Simulation summary

| Compound | Symmetry | System | Theory | Remark | Result | measured |
|---|---|---|---|---|---|---|
| tetragonal Co₂CaSi₂ | I4/mmm | - | DFT-HSE06 | - | theoretical band gap 0.00 eV | - |
| tetragonal Al₃Ru₂(110) surface | I4/mmm | 8.7-Å-thick slab | DFT-HSE06 | doubtful: it includes the strain energy of another functional's geometry | specific surface energy 2.32 J/m^2 | - |
| Ruddlesden-Popper Ba2ZrO4 | I4/mmm | C substituting for O (next to 2 Zr), 1 in 20 | DFT (LDA) | doubtful: differences from other cells or methods may come from unequal k-meshes, smearings or other settings | largest on-site spin moment 0.970 μ_B | - |
| hexagonal Sc₃YMg₃ | P6₃/m | - | DFT-HSE06 | doubtful: it includes the strain energy of another functional's geometry | heat of formation 0.00 eV per atom | - |
| rhombohedral V₂Zn₃O₈ | R3̄m | - | DFT-r2SCAN | - | heat of formation -2.13 eV per atom | - |
| rhombohedral Au₃RbSi(112̄0) surface | R3m | 6.8-Å-thick slab | DFT-r2SCAN | - | specific surface energy 0.58 J/m^2 | - |
| Sr2PtI | P21/m | - | DFT-r2SCAN | - | average DOS within approximately ±0.4 eV of the Fermi level 0.396 states/eV per atom | - |
| monoclinic AlICl₆ | P2₁ | Br substitutional on I, 1 of 6 replaced | r²SCAN+D3(BJ) | - | a-axis length 6.052 angstrom; unit-cell parameter b 10.89 angstrom; lattice parameter c 7.000 angstrom; average nearest-neighbor distance at the 2-coordinate dopant site 2.197 angstrom; atomic volume change ΔΩ/Ω0 -0.967 % | - |
| tetragonal Mn₃Cr₂V | P4/mmm | neutral Mn-on-vanadium antisite defect, 24-atom host supercell | SCAN | doubtful | spin polarization near EF 56.20 %; largest on-site spin moment 2.925 μ_B | - |
| ThIrSi3 | I4mm | - | r²SCAN+D3(BJ)-ATM+SOC | - | theoretical band gap 0.00 eV | band gap 0 eV (tI10, a metal, no gap) |
| monoclinic La₆NO₅(010) surface | C2/m | 5.4-Å-thick slab | HSEsol | doubtful: it includes the strain energy of another functional's geometry | specific surface energy 1.42 J/m^2 | - |
| hexagonal PtRu₄ | P6₃/mmc | Au substitutional on Pt, 25% Au substitution | vdW-DF | - | average DOS within approximately ±0.4 eV of the Fermi level 0.962 states/eV per atom | - |
| cubic VCsCl₆(110) surface | F4̄3m | 14.2-Å-thick slab | DFT-PBEsol | - | ionisation energy 7.08 eV | - |
| monoclinic ordered CdSe₀.₈₇₅Te₀.₁₂₅ | Pm | - | DFT-HSE06 | - | theoretical maximum bandgap in the neighbourhood of the Fermi energy 1.452 eV; theoretical energy separation between the highest filled and lowest empty states 1.452 eV | - |
| NbIr3 | Pm-3m | Li substituting for Nb, 1 in 8 | DFT-PBEsol | - | average DOS within approximately ±0.4 eV of the Fermi level 0.570 states/eV per atom | - |
| orthorhombic SnLi₂K₂Te₄(110) surface | Fmm2 | 13.0-Å-thick slab | DFT (LDA) | - | conduction band minimum below the vacuum level 4.28 eV | - |